Calculated properties

| crystal | symmetry | theory | result |
|---|---|---|---|
| MgGaGe | P4/nmm | r2SCAN | solar absorptivity of a planar surface 31 %; quasi-static Q_LSPR (−ε1/ε2) at 800 nm 0.32; reflectance at 800 nm 67 %; daylight transmittance at a film thickness of 10 nm 14 %; ΔR between polarizations at 800 nm 19 points |
| sodium yttrium sulfide (NaYS₂) | No. 166 | HSE06 | computed direct gap Eg^dir 4.18 eV |